Crystal  Case  Method  Remark  Result
gaseous AlMe2(NEt2)  name: (diethylamido)dimethylaluminium  G0W0@ωB97X-D3(BJ)//ωB97X-D3(BJ)  not checked against measurements  binding energy of occupied level 2 (counted from the highest, with levels of like energy grouped) 10.1 eV; binding energy of occupied level 3 (counted from the highest, with levels of like energy grouped) 10.8 eV; binding energy of occupied level 4 (counted from the highest, with levels of like energy grouped) 12.1 eV; binding energy of occupied level 5 (counted from the highest, with levels of like energy grouped) 12.2 eV; binding energy of occupied level 6 (counted from the highest, with levels of like energy grouped) 12.9 eV; binding energy of occupied level 7 (counted from the highest, with levels of like energy grouped) 13.5 eV
clean Pd(111)  ordered monolayer of the phosphonic acid C10H6F17O3P (R-PO(OH)2 → RPO3H* + ½ H2, R = 1H,1H,2H,2H-perfluorodecyl)  BEEF-vdW on rev-vdW-DF2 geometries  this kind of calculation missed its lab check; r2SCAN+rVV10's magnetism here may be an artefact; at one density or more, without spin, though the layer may be magnetic  packing density with the lowest energy per molecule (out of 2.54, 3.05 and 3.81) 3.05 molecules/nm²